DFT results

With r2SCAN, we obtain for monoclinic In₂ZrTiF₁₀ [Cm] (remark: doubtful: it includes the strain energy of another functional's geometry) an E_form of -3.2 eV atom⁻¹.
Calculations on monoclinic La₂Ir₂RuNi [C2/m] with N12 yield an E_form of -0.5 eV atom⁻¹.